Relaxed structures from a DFT study of Ta on Si's site at the perfect 60° dislocation in Si (Fd-3m)

They can include metastable forms and reference structures, such as a clean host or a free molecule. Learned potentials proposed many of the starting structures, and made any amorphous part.

The defect in the dipole's cell (Si575Ta, charge -1), relaxed in r2SCAN:
576
Lattice="18.2425 -18.9558 -1.0481 21.6862 18.9558 0.6063 0 0 15.3992" pbc="T T T"
Si 23.772 -0.372 -0.23
Si 17.621 -2.762 -0.067
Si 19.839 -16.197 0.019
Si 22.119 -15.388 0.029
Si 22.276 -5.898 0.047
Si 15.472 -3.605 0.005
Si 22.121 -3.534 -0.04
Si 24.327 -2.684 -0.039
Si 15.505 -15.416 0.088
Si 15.656 -13.07 0.148
Si 22.29 -13.018 0.076
Si 17.862 -12.239 0.097
Si 24.56 -12.247 0.114
Si 17.906 -9.881 0.112
Si 24.61 -9.848 0.108
Si 20.116 -9.069 0.084
Si 13.493 -6.855 0.149
Si 20.064 -6.706 0.051
Si 26.858 -6.598 0.116
Si 15.635 -5.961 0.088
Si 11.293 -3.184 0.144
Si 29.063 -3.226 0.099
Si 13.529 -9.179 0.182
Si 26.862 -9.038 0.167
Si 29.112 -5.716 0.175
Si 11.328 -9.935 0.347
Si 10.884 -0.935 0.331
Si 31.534 -2.582 0.399
Si 9.127 -6.151 0.485
Si 38.799 -0.427 0.527
Si 6.913 -6.797 0.607
Si 9.139 -3.863 0.591
Si 32.195 -0.282 0.588
Si 34.489 0.461 0.592
Si 4.981 -2.748 0.76
Ta 29.518 -0.21 0.838
Si 34.964 2.776 0.766
Si 30.737 3.7 0.914
Si 33.001 6.702 0.892
Si 5.427 -0.41 0.975
Si 7.702 0.313 1.041
Si 1.144 0.418 0.983
Si 30.784 6.013 1.011
Si 8.4 2.624 1.135
Si 28.604 9.85 1.142
Si 28.778 2.458 1.179
Si 10.838 3.298 1.339
Si 10.843 5.755 1.294
Si 26.474 6.757 1.32
Si 13.088 9.072 1.313
Si 26.417 9.087 1.3
Si 24.466 3.585 1.443
Si 17.675 5.916 1.425
Si 24.306 5.934 1.378
Si 13.093 6.644 1.355
Si 19.888 6.712 1.421
Si 19.838 9.074 1.398
Si 15.343 9.869 1.374
Si 22.05 9.877 1.372
Si 22.094 12.235 1.398
Si 15.391 12.264 1.38
Si 17.663 13.023 1.419
Si 24.305 13.054 1.351
Si 24.451 15.41 1.424
Si 15.617 2.728 1.487
Si 22.31 2.761 1.516
Si 17.825 3.55 1.501
Si 17.827 15.389 1.477
Si 20.109 16.19 1.485
Si 27.171 0.071 1.624
Si 13.966 -0.46 1.671
Si 20.526 -0.404 1.71
Si 16.104 0.389 1.654
Si 22.697 0.421 1.705
Si 18.758 -3.561 1.874
Si 25.66 -3.318 1.905
Si 14.37 -2.812 1.924
Si 20.941 -2.747 1.857
Si 16.547 -16.233 1.985
Si 18.781 -15.388 1.956
Si 18.956 -13.025 2.009
Si 21.193 -12.21 2.001
Si 21.251 -9.835 2.007
Si 16.803 -9.096 2.04
Si 23.493 -9.023 2.021
Si 16.742 -6.743 2.013
Si 23.475 -6.624 1.981
Si 18.926 -5.921 1.965
Si 25.723 -5.757 2.016
Si 12.359 -3.916 2.047
Si 28 -2.365 2.006
Si 14.587 -12.266 2.081
Si 14.618 -9.929 2.103
Si 27.982 -9.9 2.107
Si 30.237 -6.593 2.134
Si 12.432 -6.2 2.125
Si 32.524 -5.863 2.249
Si 10.236 -9.188 2.307
Si 32.65 -3.476 2.317
Si 10.227 -6.883 2.368
Si 34.991 -2.756 2.364
Si 35.516 -0.43 2.475
Si 37.781 0.388 2.468
Si 5.864 -5.971 2.554
Si 8.117 -2.955 2.551
Si 31.081 0.69 2.571
Si 5.93 -3.641 2.652
Si 33.959 3.606 2.718
Si 10.837 -0.903 2.777
Si 31.752 2.931 2.823
Si 34.066 5.934 2.795
Si 2.186 -0.4 2.907
Si 4.471 0.412 2.943
Si 8.559 -0.67 2.961
Si 4.96 2.749 3
Si 29.724 6.786 2.969
Si 29.7 9.095 3.032
Si 7.302 3.476 3.062
Si 7.428 5.87 3.093
Si 27.777 3.482 3.169
Si 27.612 5.864 3.163
Si 9.713 6.616 3.194
Si 11.966 9.924 3.216
Si 25.325 9.905 3.214
Si 12.144 2.628 3.318
Si 14.284 5.883 3.3
Si 21.01 5.921 3.349
Si 16.518 6.696 3.338
Si 23.197 6.726 3.3
Si 16.481 9.076 3.307
Si 23.142 9.079 3.287
Si 18.72 9.862 3.323
Si 18.772 12.229 3.34
Si 25.349 12.238 3.258
Si 21.011 13.03 3.333
Si 18.99 2.754 3.446
Si 25.591 2.813 3.379
Si 14.39 3.498 3.376
Si 21.174 3.564 3.424
Si 21.182 15.389 3.398
Si 23.425 16.218 3.377
Si 12.68 0.306 3.498
Si 17.213 -0.419 3.621
Si 23.913 -0.373 3.647
Si 19.374 0.407 3.607
Si 26.08 0.503 3.65
Si 15.487 -3.6 3.85
Si 22.135 -3.533 3.792
Si 17.633 -2.762 3.788
Si 24.356 -2.704 3.805
Si 19.84 -16.195 3.87
Si 15.502 -15.425 3.922
Si 22.116 -15.382 3.876
Si 22.289 -13.015 3.923
Si 17.863 -12.243 3.943
Si 20.117 -9.069 3.929
Si 20.066 -6.704 3.891
Si 15.643 -5.955 3.943
Si 22.281 -5.897 3.888
Si 11.214 -3.006 3.856
Si 15.654 -13.073 3.984
Si 24.558 -12.244 3.957
Si 17.906 -9.882 3.957
Si 24.611 -9.848 3.953
Si 26.862 -9.041 4.008
Si 26.865 -6.608 3.96
Si 29.116 -5.736 4.039
Si 29.15 -3.281 3.985
Si 13.551 -9.184 4.061
Si 13.515 -6.874 4.053
Si 11.345 -9.908 4.205
Si 31.555 -2.639 4.243
Si 9.134 -6.11 4.32
Si 32.215 -0.333 4.318
Si 6.921 -6.775 4.444
Si 9.129 -3.808 4.412
Si 38.81 -0.431 4.384
Si 34.503 0.41 4.404
Si 5.005 -2.75 4.626
Si 34.967 2.739 4.594
Si 1.133 0.422 4.828
Si 30.804 3.799 4.806
Si 33.026 6.74 4.753
Si 5.525 -0.422 4.865
Si 30.809 6.091 4.878
Si 7.87 0.292 4.978
Si 8.431 2.63 4.995
Si 28.607 9.868 4.978
Si 10.848 5.759 5.146
Si 26.475 6.758 5.057
Si 26.42 9.09 5.091
Si 10.852 3.305 5.197
Si 24.309 5.941 5.216
Si 13.097 6.647 5.205
Si 13.09 9.074 5.162
Si 19.837 9.075 5.248
Si 15.345 9.869 5.224
Si 22.051 9.878 5.219
Si 22.095 12.238 5.248
Si 15.395 12.262 5.231
Si 24.31 13.052 5.207
Si 15.605 2.73 5.332
Si 28.721 2.935 5.264
Si 17.82 3.546 5.349
Si 24.462 3.594 5.289
Si 17.672 5.914 5.275
Si 19.886 6.711 5.271
Si 17.666 13.019 5.27
Si 17.837 15.382 5.33
Si 24.465 15.41 5.286
Si 20.113 16.188 5.334
Si 22.31 2.763 5.354
Si 13.832 -0.501 5.492
Si 20.547 -0.405 5.536
Si 15.996 0.38 5.486
Si 22.71 0.422 5.52
Si 27.275 -0.318 5.632
Si 18.77 -3.563 5.722
Si 20.955 -2.749 5.698
Si 16.536 -16.235 5.832
Si 18.773 -15.398 5.808
Si 23.429 -6.688 5.829
Si 18.939 -5.921 5.813
Si 12.287 -3.741 5.811
Si 25.556 -3.49 5.773
Si 14.373 -2.81 5.76
Si 27.808 -2.632 5.839
Si 18.945 -13.037 5.86
Si 14.612 -12.276 5.934
Si 21.181 -12.229 5.852
Si 21.23 -9.861 5.857
Si 16.813 -9.092 5.89
Si 23.467 -9.068 5.87
Si 16.755 -6.737 5.862
Si 12.387 -6.066 5.942
Si 25.663 -5.871 5.865
Si 14.641 -9.95 5.961
Si 27.981 -9.898 5.954
Si 30.243 -6.608 5.988
Si 32.53 -5.877 6.11
Si 10.244 -9.15 6.152
Si 10.221 -6.847 6.21
Si 32.667 -3.494 6.163
Si 35.003 -2.762 6.219
Si 35.521 -0.436 6.316
Si 37.786 0.383 6.325
Si 31.418 0.645 6.28
Si 5.883 -5.97 6.407
Si 8.178 -2.957 6.423
Si 29.129 0.865 6.385
Si 5.973 -3.636 6.516
Si 34.022 3.621 6.556
Si 34.091 5.948 6.643
Si 2.163 -0.398 6.742
Si 31.835 2.934 6.652
Si 4.429 0.422 6.755
Si 4.958 2.753 6.842
Si 29.713 6.847 6.824
Si 8.756 -0.729 6.918
Si 7.301 3.49 6.902
Si 7.426 5.879 6.937
Si 29.704 9.145 6.882
Si 27.513 6.145 7.03
Si 9.711 6.621 7.042
Si 27.581 3.862 7.071
Si 23.206 6.734 7.144
Si 23.147 9.084 7.134
Si 11.971 9.916 7.071
Si 25.346 9.87 7.054
Si 25.369 12.217 7.102
Si 12.146 2.598 7.176
Si 25.556 2.794 7.219
Si 14.386 3.489 7.228
Si 14.28 5.876 7.152
Si 21.018 5.921 7.196
Si 16.515 6.693 7.188
Si 16.479 9.073 7.158
Si 18.718 9.86 7.174
Si 18.769 12.227 7.193
Si 21.007 13.029 7.183
Si 21.174 15.387 7.249
Si 23.412 16.218 7.223
Si 18.992 2.755 7.291
Si 21.178 3.562 7.269
Si 17.208 -0.415 7.43
Si 12.74 0.28 7.422
Si 19.381 0.406 7.427
Si 25.963 0.444 7.447
Si 23.82 -0.395 7.481
Si 22.108 -3.551 7.65
Si 17.626 -2.757 7.626
Si 19.84 -16.201 7.723
Si 22.118 -15.394 7.73
Si 20.055 -6.716 7.746
Si 22.265 -5.916 7.741
Si 15.477 -3.596 7.701
Si 24.316 -2.729 7.659
Si 15.504 -15.435 7.782
Si 15.654 -13.083 7.845
Si 22.286 -13.026 7.775
Si 24.556 -12.259 7.812
Si 17.859 -12.248 7.795
Si 17.901 -9.889 7.809
Si 24.602 -9.864 7.806
Si 20.111 -9.079 7.781
Si 13.503 -6.835 7.847
Si 26.849 -6.635 7.814
Si 15.644 -5.949 7.785
Si 29.101 -3.297 7.832
Si 11.293 -3.18 7.844
Si 13.548 -9.153 7.879
Si 26.856 -9.061 7.863
Si 29.102 -5.749 7.883
Si 11.349 -9.886 8.047
Si 10.881 -0.932 8.03
Si 31.543 -2.634 8.071
Si 9.127 -6.146 8.186
Si 32.243 -0.33 8.213
Si 6.912 -6.79 8.309
Si 9.138 -3.859 8.291
Si 38.807 -0.431 8.252
Si 34.517 0.394 8.258
Si 34.972 2.728 8.447
Si 4.981 -2.752 8.461
Si 30.809 3.834 8.603
Si 33.037 6.764 8.588
Si 5.422 -0.412 8.676
Si 7.698 0.311 8.741
Si 1.15 0.412 8.696
Si 30.822 6.12 8.705
Si 29.053 0.9 8.838
Si 8.397 2.623 8.834
Si 28.601 9.86 8.846
Si 28.646 3.148 8.98
Si 10.837 3.297 9.038
Si 10.841 5.753 8.992
Si 26.444 6.804 9.007
Si 13.09 9.065 9.015
Si 26.403 9.121 8.994
Si 24.311 13.041 9.047
Si 24.445 3.592 9.13
Si 17.676 5.92 9.123
Si 24.294 5.942 9.07
Si 13.094 6.64 9.057
Si 19.89 6.714 9.116
Si 19.839 9.077 9.096
Si 15.346 9.861 9.08
Si 22.051 9.884 9.065
Si 22.094 12.24 9.096
Si 15.396 12.252 9.089
Si 17.667 13.017 9.127
Si 24.452 15.401 9.124
Si 15.617 2.731 9.183
Si 22.297 2.756 9.211
Si 17.825 3.554 9.197
Si 17.836 15.382 9.191
Si 20.115 16.186 9.194
Si 16.103 0.392 9.349
Si 13.966 -0.457 9.368
Si 20.513 -0.41 9.395
Si 27.166 -0.287 9.403
Si 22.683 0.411 9.383
Si 20.931 -2.755 9.549
Si 18.75 -3.565 9.569
Si 25.537 -3.489 9.622
Si 14.375 -2.808 9.623
Si 16.539 -16.243 9.687
Si 18.772 -15.399 9.658
Si 18.943 -13.038 9.711
Si 21.179 -12.231 9.701
Si 21.228 -9.863 9.707
Si 16.803 -9.099 9.74
Si 23.464 -9.071 9.72
Si 16.74 -6.745 9.712
Si 23.422 -6.691 9.679
Si 18.923 -5.925 9.664
Si 25.655 -5.873 9.713
Si 12.362 -3.909 9.747
Si 27.774 -2.597 9.68
Si 14.589 -12.267 9.776
Si 14.619 -9.93 9.801
Si 27.977 -9.911 9.808
Si 30.229 -6.612 9.836
Si 12.437 -6.193 9.825
Si 10.242 -9.17 10.01
Si 32.517 -5.878 9.958
Si 32.632 -3.493 10.007
Si 31.151 0.7 10.022
Si 10.231 -6.869 10.07
Si 34.977 -2.761 10.071
Si 35.482 -0.433 10.192
Si 37.758 0.38 10.189
Si 5.865 -5.971 10.259
Si 8.118 -2.955 10.253
Si 5.93 -3.641 10.355
Si 33.971 3.605 10.383
Si 10.838 -0.901 10.477
Si 31.765 2.925 10.471
Si 34.069 5.937 10.484
Si 2.186 -0.404 10.62
Si 4.47 0.408 10.649
Si 8.56 -0.67 10.662
Si 4.958 2.745 10.703
Si 29.727 6.81 10.681
Si 29.705 9.115 10.741
Si 7.301 3.472 10.764
Si 7.425 5.864 10.794
Si 27.554 6.039 10.918
Si 9.711 6.609 10.895
Si 11.964 9.911 10.92
Si 25.326 9.901 10.933
Si 12.145 2.629 11.018
Si 27.635 3.718 10.996
Si 14.285 5.881 11.002
Si 21.006 5.923 11.047
Si 16.521 6.695 11.04
Si 23.188 6.744 10.991
Si 16.484 9.075 11.014
Si 23.137 9.091 10.983
Si 18.723 9.861 11.026
Si 18.774 12.228 11.047
Si 25.35 12.235 10.966
Si 21.014 13.028 11.038
Si 18.983 2.755 11.142
Si 25.536 2.815 11.068
Si 14.392 3.498 11.076
Si 21.165 3.565 11.12
Si 21.183 15.388 11.108
Si 23.428 16.211 11.081
Si 12.681 0.306 11.198
Si 17.208 -0.421 11.316
Si 23.865 -0.387 11.323
Si 19.367 0.407 11.297
Si 26.01 0.5 11.286
Si 22.095 -3.549 11.497
Si 17.633 -2.763 11.489
Si 24.302 -2.727 11.505
Si 19.833 -16.199 11.574
Si 15.481 -15.436 11.616
Si 22.111 -15.387 11.579
Si 22.283 -13.022 11.625
Si 17.852 -12.252 11.644
Si 20.107 -9.08 11.631
Si 20.051 -6.716 11.595
Si 15.643 -5.958 11.643
Si 22.262 -5.915 11.59
Si 15.487 -3.602 11.55
Si 11.216 -3.004 11.558
Si 15.642 -13.082 11.683
Si 24.552 -12.255 11.66
Si 17.896 -9.891 11.659
Si 24.599 -9.863 11.655
Si 26.851 -9.062 11.712
Si 26.837 -6.639 11.664
Si 29.083 -5.752 11.728
Si 29.059 -3.304 11.671
Si 13.55 -9.189 11.76
Si 13.515 -6.877 11.753
Si 11.344 -9.915 11.903
Si 31.475 -2.645 11.909
Si 9.137 -6.107 12.025
Si 31.993 -0.312 12.001
Si 9.131 -3.806 12.115
Si 38.787 -0.43 12.102
Si 34.359 0.415 12.079
Si 6.924 -6.773 12.151
Si 5.008 -2.749 12.329
Si 34.938 2.728 12.277
Si 33.025 6.732 12.445
Si 1.119 0.419 12.538
Si 30.829 3.761 12.483
Si 5.531 -0.422 12.568
Si 30.813 6.063 12.571
Si 7.874 0.292 12.68
Si 8.433 2.631 12.697
Si 28.608 9.869 12.692
Si 10.848 5.759 12.849
Si 26.415 9.113 12.838
Si 28.715 2.991 12.933
Si 10.854 3.305 12.898
Si 24.29 5.971 12.909
Si 13.098 6.645 12.908
Si 26.459 6.788 12.852
Si 13.09 9.072 12.866
Si 15.344 9.871 12.931
Si 22.052 9.877 12.924
Si 15.391 12.266 12.94
Si 24.312 13.049 12.915
Si 15.606 2.727 13.034
Si 24.427 3.635 12.968
Si 17.673 5.911 12.977
Si 19.887 6.708 12.974
Si 19.838 9.072 12.951
Si 22.097 12.236 12.952
Si 17.663 13.022 12.975
Si 17.822 15.387 13.038
Si 24.468 15.408 12.991
Si 20.102 16.187 13.041
Si 22.293 2.768 13.054
Si 17.821 3.544 13.052
Si 13.834 -0.504 13.194
Si 20.527 -0.406 13.231
Si 16 0.377 13.188
Si 22.681 0.424 13.203
Si 27.121 -0.312 13.264
Si 18.763 -3.566 13.429
Si 20.946 -2.749 13.409
Si 16.516 -16.232 13.532
Si 18.76 -15.399 13.507
Si 23.417 -6.694 13.532
Si 18.935 -5.924 13.518
Si 12.287 -3.747 13.512
Si 25.51 -3.498 13.466
Si 14.373 -2.814 13.462
Si 27.734 -2.614 13.52
Si 18.939 -13.039 13.56
Si 14.6 -12.286 13.634
Si 21.176 -12.232 13.553
Si 21.226 -9.864 13.559
Si 16.807 -9.098 13.593
Si 23.462 -9.072 13.572
Si 16.751 -6.742 13.565
Si 12.386 -6.074 13.643
Si 25.647 -5.875 13.566
Si 14.634 -9.959 13.663
Si 27.979 -9.896 13.66
Si 30.233 -6.593 13.68
Si 32.513 -5.85 13.808
Si 32.617 -3.45 13.848
Si 10.242 -9.166 13.853
Si 10.221 -6.859 13.911
Si 34.965 -2.744 13.917
Si 35.412 -0.406 14.005
Si 37.72 0.393 14.024
Si 31.278 0.651 14.045
Si 28.917 0.893 14.019
Si 5.882 -5.967 14.111
Si 8.18 -2.956 14.125
Si 5.976 -3.634 14.218
Si 34.009 3.604 14.245
Si 34.077 5.93 14.34
Si 2.167 -0.397 14.44
Si 31.821 2.915 14.367
Si 4.432 0.424 14.454
Si 4.959 2.755 14.543
Si 29.721 6.81 14.529
Si 8.76 -0.729 14.62
Si 7.302 3.491 14.604
Si 7.426 5.88 14.64
Si 29.706 9.115 14.584
Si 9.711 6.622 14.746
Si 27.55 6.038 14.775
Si 23.146 9.082 14.84
Si 11.965 9.923 14.77
Si 25.341 9.882 14.785
Si 25.367 12.225 14.818
Si 12.147 2.597 14.878
Si 25.542 2.867 14.877
Si 14.387 3.487 14.93
Si 27.677 3.721 14.89
Si 14.281 5.874 14.854
Si 21.016 5.919 14.902
Si 16.515 6.691 14.889
Si 23.203 6.732 14.856
Si 16.48 9.071 14.86
Si 18.718 9.858 14.874
Si 18.769 12.225 14.893
Si 21.007 13.025 14.885
Si 21.174 15.384 14.948
Si 23.41 16.221 14.921
Si 18.991 2.752 14.996
Si 21.176 3.56 14.977
Si 17.209 -0.419 15.136
Si 12.742 0.278 15.123
Si 19.383 0.404 15.135
Si 25.869 0.545 15.091
